Calculated properties

According to r²SCAN, a neutral Pt vacancy defect (Vac_Pt) (next to 8 Pt and 4 W) in AgPt6W (P4/mmm) (32-atom simulation cell) has an average outward relaxation of the first-neighbor shell around the defect of -0.080 Å and a max. displacement of host atoms of 0.116 Å.

At the r²SCAN level, a neutral Sn vacancy defect (Vac_Sn) (7-fold site) in Rh3Sn7 (Im-3m) (40-atom simulation cell) shows an average outward relaxation of the first-neighbor shell around the defect of -0.139 Å and a max. displacement of host atoms of 0.445 Å.

At the r2SCAN+D3(BJ) level, a neutral S vacancy (site 2 of 3) in Pt2S3 (R-3m) (30-atom cell) shows an average outward relaxation of the first-neighbor shell around the defect of -0.015 Å and a max. displacement of host atoms of 0.084 Å.

According to r²SCAN, a neutral Mo vacancy defect (Vac_Mo) (site 3 of 3) in Mo5Nb6Rh (C2/m) (24-atom simulation cell) has an average outward relaxation of the first-neighbor shell around the defect of -0.037 Å and a max. displacement of host atoms of 0.042 Å.

At the r²SCAN level, a neutral Te vacancy defect (Vac_Te) in Cr2SnTe4 (I41/amd) (28-atom simulation cell) shows an average outward relaxation of the first-neighbor shell around the defect of 0.046 Å and a max. displacement of host atoms of 0.406 Å.

According to r²SCAN, a neutral W-on-Sn antisite (next to 5 S and 1 Se) in WSn3S5Se3 (Cm) (24-atom cell) has an average outward relaxation of the first-neighbor shell around the defect of -0.168 Å and a max. displacement of host atoms of 0.376 Å.

At the r²SCAN level, a neutral Y vacancy defect (Vac_Y) in In3RuY (Pm-3m) (30-atom simulation cell) shows an average outward relaxation of the first-neighbor shell around the defect of -0.116 Å and a max. displacement of host atoms of 0.273 Å.

According to r²SCAN, a neutral Br vacancy defect (Vac_Br) (2-fold site) in Br6K2Ru (C2/m) (36-atom simulation cell) has an average outward relaxation of the first-neighbor shell around the defect of 0.229 Å and a max. displacement of host atoms of 0.325 Å.

At the PBEsol level, a neutral Ni vacancy defect (Vac_Ni) (site 1 of 2) in FeNi6Pd (P-6m2) (24-atom simulation cell) shows an average outward relaxation of the first-neighbor shell around the defect of -0.022 Å and a max. displacement of host atoms of 0.131 Å.

At the HSE06 level, a neutral Te vacancy (site 2 of 3) in Sr2GeTe4 (Ama2) (28-atom cell) shows an average outward relaxation of the first-neighbor shell around the defect of -0.450 Å and a max. displacement of host atoms of 0.501 Å.

According to r²SCAN, a neutral Ca antisite on the Sb site (Ca_Sb) in CaSb (P63/mmc) (32-atom simulation cell) has an average outward relaxation of the first-neighbor shell around the defect of 0.240 Å and a max. displacement of host atoms of 0.418 Å.

According to r²SCAN, a neutral N vacancy defect (Vac_N) (next to 3 Ga and 1 Sc) in AlGa3InN6Sc (R3) (24-atom simulation cell) has an average outward relaxation of the first-neighbor shell around the defect of -0.091 Å and a max. displacement of host atoms of 0.226 Å.

At the r²SCAN level, a neutral Mo antisite on the vanadium site (Mo_V) in Mo2O6V (P42/mnm) (36-atom simulation cell) shows an average outward relaxation of the first-neighbor shell around the defect of 0.062 Å and a max. displacement of host atoms of 0.237 Å.

At the r²SCAN level, a neutral Y vacancy in YNiSi (I41md) (30-atom cell) shows an average outward relaxation of the first-neighbor shell around the defect of -0.008 Å and a max. displacement of host atoms of 0.044 Å.

According to r²SCAN, a neutral Fe vacancy defect (Vac_Fe) (next to 6 Co and 6 Ni) in Co2Fe2Ni3Pt (Pmm2) (32-atom simulation cell) has an average outward relaxation of the first-neighbor shell around the defect of -0.040 Å and a max. displacement of host atoms of 0.086 Å.

According to r²SCAN, a neutral Nb vacancy defect (Vac_Nb) in Mo7Nb (R-3m) (32-atom simulation cell) has an average outward relaxation of the first-neighbor shell around the defect of -0.040 Å and a max. displacement of host atoms of 0.090 Å.

According to r²SCAN, a neutral Ir vacancy defect (Vac_Ir) (next to 8 Hf, 4 Ir and 2 Rh) in Hf6Ir5Rh (P-1) (24-atom simulation cell) has an average outward relaxation of the first-neighbor shell around the defect of -0.004 Å and a max. displacement of host atoms of 0.142 Å.

At the r²SCAN level, a neutral O vacancy defect (Vac_O) (site 4 of 4) in NbO8Sc2Ta (P2) (24-atom simulation cell) shows an average outward relaxation of the first-neighbor shell around the defect of -0.015 Å and a max. displacement of host atoms of 0.058 Å.

At the r²SCAN level, a neutral Mg vacancy defect (Vac_Mg) in MgZr3 (Pmmn) (32-atom simulation cell) shows an average outward relaxation of the first-neighbor shell around the defect of -0.016 Å and a max. displacement of host atoms of 0.057 Å.

At the r2SCAN+D3(BJ) level, a neutral S-on-Te antisite (site 2 of 3) in Ga8Te3Se4S (Pm) (32-atom cell) shows an average outward relaxation of the first-neighbor shell around the defect of -0.080 Å and a max. displacement of host atoms of 0.115 Å.

According to r²SCAN, a neutral Pt vacancy defect (Va_Pt) in GaPtV (I4mm) (27-atom simulation cell) has an average outward relaxation of the first-neighbor shell around the defect of -0.050 Å and a max. displacement of host atoms of 0.081 Å.

According to r²SCAN, a neutral Na vacancy defect (Vac_Na) in CaCoH6Na (F-43m) (36-atom simulation cell) has an average outward relaxation of the first-neighbor shell around the defect of 0.041 Å and a max. displacement of host atoms of 0.052 Å.

At the r²SCAN level, a neutral Sn vacancy in Ti6PtSn (Pm-3) (32-atom cell) shows an average outward relaxation of the first-neighbor shell around the defect of -0.018 Å and a max. displacement of host atoms of 0.019 Å.

According to r²SCAN, a neutral Hf vacancy defect (Vac_Hf) (site 3 of 3) in CHf3N3Zr3 (P1) (30-atom simulation cell) has an average outward relaxation of the first-neighbor shell around the defect of 0.111 Å and a max. displacement of host atoms of 0.125 Å.